{"formula": "La4InGa2", "sg": "R-3m, no. 166", "xc": "r²SCAN", "mean Bader basin volume (La) [Å³]": 28.2, "mean Bader basin volume (In) [Å³]": 32.0, "mean Bader basin volume (Ga) [Å³]": 34.2}
{"formula": "Cd2SiAs4", "sg": "Pnma, no. 62", "xc": "r²SCAN", "mean Bader basin volume (Cd) [Å³]": 22.3, "mean Bader basin volume (Si) [Å³]": 14.2, "mean Bader basin volume (As) [Å³]": 27.7}
{"formula": "CuIn2AsS2", "sg": "I-4m2, no. 119", "xc": "r²SCAN", "mean Bader basin volume (Cu) [Å³]": 14.8, "mean Bader basin volume (In) [Å³]": 20.8, "mean Bader basin volume (As) [Å³]": 31.4, "mean Bader basin volume (S) [Å³]": 26.7}
{"formula": "C6H5NO5S", "sg": "P-1, no. 2", "xc": "r2SCAN+rVV10", "mean Bader basin volume (C) [Å³]": 9.0, "mean Bader basin volume (H) [Å³]": 4.0, "mean Bader basin volume (O) [Å³]": 17.0, "mean Bader basin volume (N) [Å³]": 12.4, "mean Bader basin volume (S) [Å³]": 4.9}
{"formula": "AgCrGeSe3", "sg": "Cmcm, no. 63", "xc": "r²SCAN", "mean Bader basin volume (Ag) [Å³]": 22.2, "mean Bader basin volume (Cr) [Å³]": 10.9, "mean Bader basin volume (Ge) [Å³]": 18.0, "mean Bader basin volume (Se) [Å³]": 26.9}
{"formula": "SmOsSi3", "sg": "I4mm, no. 107", "xc": "r²SCAN", "mean Bader basin volume (Sm) [Å³]": 17.6, "mean Bader basin volume (Os) [Å³]": 25.2, "mean Bader basin volume (Si) [Å³]": 15.0}
{"formula": "EuInF6", "sg": "Fm-3m, no. 225", "xc": "r²SCAN", "mean Bader basin volume (Eu) [Å³]": 15.6, "mean Bader basin volume (In) [Å³]": 11.1, "mean Bader basin volume (F) [Å³]": 17.7}
{"formula": "potassium tetrasilicate wadeite", "xc": "r²SCAN", "mean Bader basin volume (K) [Å³]": 18.6, "mean Bader basin volume (Si) [Å³]": 2.7, "mean Bader basin volume (O) [Å³]": 14.7}